Computed values

Q: What does LAK give for CsCl-type CaCd?
A: The average volume per atom is 29.5 Å3/atom.

Task: estimate the r²SCAN+D3(BJ) result for Sn3NbS5Se3 (P3m1).
Answer: ΔHf -0.42 eV per atom